| Formula | Method | Remark | Standard deviation over sites beside voids of the transition level (0/-2) [eV] | Standard deviation over sites beside voids of the transition level (0/-1) [eV] | Standard deviation over sites beside voids of the transition level (-1/-2) [eV] |
|---|---|---|---|---|---|
| interstitial O2 molecule in InGaZnO4 (amorphous, low density, 4.75 g/cm³) | hybrid DFT (HSE06) | a learned potential made the glass; not checked against measurements, and a related check on crystals missed | 0.18 | 0.26 | 0.20 |